Simulation summary

r²SCAN run on MoV2 (Fmmm, no. 69) finished: energy width ΔE of the hyperbolic window = 0.00 eV, avg. Im ε_inter for λ from 800 to 2500 nm = 33
r²SCAN run on Ni2AuTe3 (P-3m1) finished: energy width ΔE of the hyperbolic window = 0.00 eV, avg. Im ε_inter for λ from 800 to 2500 nm = 40
r²SCAN run on Zn9Cu4Ba (I4/mcm, no. 140) finished: energy width ΔE of the hyperbolic window = 0.00 eV, avg. Im ε_inter for λ from 800 to 2500 nm = 51
r²SCAN run on AgRh2Mg8 (C2/m, no. 12) finished: energy width ΔE of the hyperbolic window = 0.00 eV, avg. Im ε_inter for λ from 800 to 2500 nm = 38
r²SCAN run on Ga4Ca3Ge4 (Immm, no. 71) finished: energy width ΔE of the hyperbolic window = 0.00 eV, avg. Im ε_inter for λ from 800 to 2500 nm = 43
r²SCAN run on Pd2CaSi3 (C2/m, no. 12) finished: energy width ΔE of the hyperbolic window = 0.00 eV, avg. Im ε_inter for λ from 800 to 2500 nm = 40
r2SCAN+rVV10 run on AuPd2Te4 (C2/m, no. 12) finished: energy width ΔE of the hyperbolic window = 0.00 eV, avg. Im ε_inter for λ from 800 to 2500 nm = 50
r2SCAN+rVV10 run on Bi2Y3Se (P-3m1, no. 164) finished: energy width ΔE of the hyperbolic window = 0.14 eV, avg. Im ε_inter for λ from 800 to 2500 nm = 11
r²SCAN run on PtRhMg2 (P4/mmm, no. 123) finished: energy width ΔE of the hyperbolic window = 0.00 eV, avg. Im ε_inter for λ from 800 to 2500 nm = 31
r²SCAN run on YCu2Al2 (I4/mmm) finished: energy width ΔE of the hyperbolic window = 0.00 eV, avg. Im ε_inter for λ from 800 to 2500 nm = 27
r²SCAN run on Zn6Au4Sc (P-6m2, no. 187) finished: energy width ΔE of the hyperbolic window = 0.00 eV, avg. Im ε_inter for λ from 800 to 2500 nm = 59
r²SCAN run on Cu5Au2Si (I4/mmm) finished: energy width ΔE of the hyperbolic window = 0.00 eV, avg. Im ε_inter for λ from 800 to 2500 nm = 29
r²SCAN run on In4La (Imma, no. 74) finished: energy width ΔE of the hyperbolic window = 0.00 eV, avg. Im ε_inter for λ from 800 to 2500 nm = 69
r²SCAN run on Cu2YCa2 (P4/mbm, no. 127) finished: energy width ΔE of the hyperbolic window = 0.00 eV, avg. Im ε_inter for λ from 800 to 2500 nm = 38
r²SCAN run on PdZr6P2 (P-62m, no. 189) finished: energy width ΔE of the hyperbolic window = 0.00 eV, avg. Im ε_inter for λ from 800 to 2500 nm = 39
r²SCAN run on In2PdMg3 (Cmmm, no. 65) finished: energy width ΔE of the hyperbolic window = 0.00 eV, avg. Im ε_inter for λ from 800 to 2500 nm = 54
r²SCAN run on BiGa2In8 (C2/m, no. 12) finished: energy width ΔE of the hyperbolic window = 0.00 eV, avg. Im ε_inter for λ from 800 to 2500 nm = 99
r²SCAN run on Ni4MgSc5 (P4/mmm, no. 123) finished: energy width ΔE of the hyperbolic window = 0.00 eV, avg. Im ε_inter for λ from 800 to 2500 nm = 19
r²SCAN run on Zn2IrSc3 (Cmmm, no. 65) finished: energy width ΔE of the hyperbolic window = 0.00 eV, avg. Im ε_inter for λ from 800 to 2500 nm = 27
r²SCAN run on Pt2Sr3Ge4 (C2/m, no. 12) finished: energy width ΔE of the hyperbolic window = 0.00 eV, avg. Im ε_inter for λ from 800 to 2500 nm = 26
r²SCAN run on Zn2Ni9Zr (P4/mmm, no. 123) finished: energy width ΔE of the hyperbolic window = 0.00 eV, avg. Im ε_inter for λ from 800 to 2500 nm = 51
r2SCAN+rVV10 run on Ba2IrSnN (P4/mmm) finished: energy width ΔE of the hyperbolic window = 0.00 eV, avg. Im ε_inter for λ from 800 to 2500 nm = 33
r²SCAN run on Rh8YLa3 (R3m, no. 160) finished: energy width ΔE of the hyperbolic window = 0.00 eV, avg. Im ε_inter for λ from 800 to 2500 nm = 56
r2SCAN+rVV10 run on Ba4SI4 (C2/m, no. 12) finished: energy width ΔE of the hyperbolic window = 0.05 eV, avg. Im ε_inter for λ from 800 to 2500 nm = 5.2